We ran HSE06 with spin–orbit coupling on CaSb4Te7 (space group P-3m1, #164) and found that its undoped conductivity over relaxation time (a, 300 K) is 0.035 ×10¹⁸ per Ω m s, its undoped conductivity over relaxation time (a, 600 K) is 0.46 ×10¹⁸ per Ω m s and its undoped conductivity over relaxation time (a, 900 K) is 1.4 ×10¹⁸ per Ω m s.
We ran DFT-r2SCAN on tetragonal Mo5Si3 and found that its electron phonon coupling lambda is 0.48, its three lowest branches share of lambda is 8 %, its superconducting temperature is 1.3 K, its superconducting temperature anisotropic is 1.5 K, its superconducting temperature by McMillan's formula is 1.5 K and its superconducting temperature by Allen and Dynes formula is 1.5 K.
We ran r2SCAN with spin–orbit coupling on hole-type charge carriers in Ba3Zn3(TeO6)(PO4)2 (space group P321, #150) and found that its highest power factor over relaxation time (300 K) is 8.2 ×10¹⁰ W/(m K² s), its highest power factor over relaxation time (600 K) is 10 ×10¹⁰ W/(m K² s) and its highest power factor over relaxation time (900 K) is 11 ×10¹⁰ W/(m K² s).
We ran r2SCAN with spin–orbit coupling on CsMo3Se3 (space group P63/m, #176) (remark: The undoped crystal's own electrons and holes change the coefficient by 10 μV/K or more up to 10²⁰ per cm³ at 300 K, up to 10²⁰ at 600 K and up to 10²⁰ at 900 K, and the second set's often at heavier doping and lower temperature too. Those values, of which some even have their sign reversed, hang on the gap, and on giving electrons and holes the same relaxation time. r2SCAN usually makes a gap too narrow. HSE06 gives these bands a gap of 0.02 eV) and found that its undoped Seebeck coefficient with scattering by density of states (300 K) is -4 μV/K, its undoped Seebeck coefficient with scattering by density of states (600 K) is -1 μV/K and its undoped Seebeck coefficient with scattering by density of states (900 K) is 2 μV/K.
We ran DFT-r2SCAN on SrHgO2 (space group R-3m) (at 300 K) and found that its frequency below which heat is carried in 100 nm grains (50%) is 54 cm-1 and its frequency below which heat is carried in 100 nm grains (90%) is 142 cm-1.
When Sr2CaSnSe4 (space group P2/m, #10) (temp. 300 K) is calculated with r2SCAN+rVV10, the lattice thermal conductivity (a) is 2.2 W/(m K), the lattice thermal conductivity (b) is 2.6 W/(m K) and the lattice thermal conductivity (c) is 2.3 W/(m K).
When Pb2O3 (space group R-3) (at 600 K) is calculated with r2SCAN+rVV10, the median free path (heat carriers) is 17 nm, the median speed (heat carriers) is 1.7 km/s and the median lifetime (heat carriers) is 8.5 ps.
We ran HSE06 with spin–orbit coupling on MgZn2As2 (space group P-3m1) and found that its undoped conductivity over relaxation time (300 K) is 3.4e-05 ×10¹⁸ per Ω m s, its undoped conductivity over relaxation time (600 K) is 0.030 ×10¹⁸ per Ω m s and its undoped conductivity over relaxation time (900 K) is 0.37 ×10¹⁸ per Ω m s.
We ran r2SCAN+rVV10 on Sc4Te5S (space group C2/m) (at 300 K) and found that its cubic forces at classical thermal displacements percent of harmonic is 20, its four phonon percent of heat carrying phonons scattering is 7 and its tunnelling percent of conductivity is 5.
We ran DFT-r2SCAN on Ca2SnO4 (space group Imma, #74) (temp. 300 K) and found that its cubic forces at classical thermal displacements percent of harmonic is 17, its four phonon percent of heat carrying phonons scattering is 3 and its tunnelling percent of conductivity is 3.
When LaSc3S6 (space group P21/m, #11) is calculated with HSE06 with spin–orbit coupling, the undoped conductivity over relaxation time (900 K) is 0.00057 ×10¹⁸ per Ω m s.
When Y2GeO5 (space group C2/c, #15) is calculated with DFT-r2SCAN, the rms displacement along one axis at 298 K (Y) is 0.072 Å, the rms displacement along one axis at 298 K (Ge) is 0.067 Å and the rms displacement along one axis at 298 K (O) is 0.094 Å.